Crystal	Space group	Case	Theory	Result
(101)-oriented intermetallic Ca5Mg4Y surface	P4/mmm	15.2 Å thick	HSE06	calculated VBM–CBM gap 0.00 eV
AgZn2AlSe4 (silver zinc aluminum selenide)	I-42m	Ni dopant on an Al site, 1/5 substitution	PBEsol	substitution energy E_sub 2.73 eV
Ni6Ge2Si	P-62m	(10-10) surface, 5.6 Å film	HSE06	DOS near E_F (about ±0.2 eV) 0.266 states/eV per atom
Ca2Au6Sb (calcium gold antimonide)	P-3m1	(10-10) slab, 16.5 Å thick	PBEsol	DOS near E_F (about ±0.2 eV) 0.343 states/eV per atom
(110)-oriented intermetallic Mg2AuAg surface	Fm-3m	9.2 Å thick	HSE06	DOS near E_F (about ±0.2 eV) 0.311 states/eV per atom
intermetallic Ti5Nb	Amm2	-	PBEsol	DOS near E_F (about ±0.2 eV) 1.362 states/eV per atom
La2Cu3AuAs4 (lanthanum copper gold arsenide)	C222	Pd dopant on a Cu site (4-fold site), 1/9 substitution	r2SCAN	DOS near E_F (about ±0.4 eV) 0.216 states/eV per atom
(100)-oriented Co2GePSr surface	I4mm	5.7 Å thick	HSE06	calculated VBM–CBM gap 0.00 eV